Simulation summary

- In2O6SnZn (R3, #146), uniaxial [0001] strain of -2.4%: PBEsol+D3 energy relative to the unstrained structure 3.341 meV per atom, uniaxial tensile stress (negative in compression) -3.674 GPa
- InGaAs2 (Cm), -0.75% biaxial strain in the (001) plane: DFT (PBEsol) energy relative to the unstrained structure 0.959 meV per atom, average in-plane stress (σ_xx + σ_yy)/2 (tensile > 0) -0.815 GPa